According to RPBE on rescaled rev-vdW-DF2 geometries, atomic Cl on the Mo/Si-terminated tetragonal MoSi2(110) surface (1.9 Cl atoms/nm², most stable site) (remark: the same calculation in rev-vdW-DF2 missed its lab check on pure metals) has an E_ads(Cl) with μ_Cl = E(HCl, g) − ½ E(H₂, g), negative if exothermic of -1.01 eV.
At the HSE level, an O vacancy with added H near the interface of Al2O3 on In-terminated InAs(001) (0.4 Å into the amorphous Al2O3 from interface 1, the upper cation-terminated (001) face of InAs against Al2O3) (remark: one site in one model; shallow levels aren't counted; the passivant doesn't stay bonded at the defect; includes a wider rearrangement of the stack; its depth differs with its charge) shows a stable charge state q at E_F = E_V (InAs) of 3 e and a favored charge state under n-type-limit conditions, E_F = E_C of InAs of 1 e.
According to r2SCAN on HSE06 geometries, Li on Al's site next to S on N's site in wurtzite AlN [P63mc] (charge +2, spin 3/2, about C3v symmetry, nucleus: N with 4 Al at 1.87 to 1.90 Å, 2.91 Å from the atom with the most spin, mean of 6 alike) (remark: the ground state is unsure; in a test radical the isotropic part was over 25% off the all-electron value) has an isotropic ¹⁴N hfcc of 1.05 MHz and a ¹⁴N anisotropic hyperfine constant b (A∥ = a + 2b) of 0.83 MHz.
At the GGA-PBEsol level, the band of the bend of CH bonded to two C and Ru (mixed with the C-C stretch of CH bonded to two C and Ru; twist of CH2 bonded to two C; the 2nd highest in wavenumber of 5 such; 4 modes per cell) at the reacting site after the step Ru(EtCp)2 → C14H17Ru* + H* (Ru(EtCp)2 dissociates at a C-H bond of an ethyl's CH3) on bare Ir(111) surface (1.0 nm² cell) (remark: not checked against measurements; the product may have lower forms) shows an IR intensity per cell with the field normal to the surface of 0.8 km/mol.
According to r2SCAN ΔSCF on r2SCAN+rVV10 geometries, a surface N atom (bonded to H, and to C of the adsorbate; accepting 2 H bonds from N; 2.0 Å above the adsorbate-free surface's top heavy atom) beside reacted CO2 (turned into CHNO2 (with NH from the slab, on Ti)) on TiN(111), with a full layer of NH in the places of the next N (coverage 1.08 per nm²) (remark: its lab check passed, but had no case like this; an idealized termination; other products may be lower) has an initial-state contribution to the substrate-referenced nitrogen 1s binding-energy shift of -1.51 eV.
At the optB88-vdW//rev-vdW-DF2 level, the reaction Ni(Me-amd)* → Ni* + Me-amd* on Si-terminated NiSi2(111) precovered with 15.6 Ni per nm² (1.15 nm² cell, Me-amd: N,N'-dimethylacetamidinate) (remark: this method puts whole depositions too far uphill) shows a reaction energy with each species adsorbed separately of 0.19 eV.
According to RPBE//r2SCAN+rVV10, the removal of one surface atom as H2O(g) on initially clean (0001) facet of α-phase Al₂O₃ with HF adsorbed to a surface density of 2.9 × 10¹⁴ molecules/cm² (1.37 nm² cell) (remark: not checked against measurements; an upper bound) has an energy of removal at the most favourable site found, using surface ligands where any are needed of 1.78 eV.
According to rev-vdW-DF2//r2SCAN+rVV10, XeF₂/MgO(100), clean surface (coverage 0.71 per nm², reacted: split into Xe (unbound) and 2 × F (on Mg), 2 Xe-F bonds opened) (remark: not checked against measurements; other products may be lower) has a reactive adsorption energy from the gas (negative if exothermic) of -0.90 eV.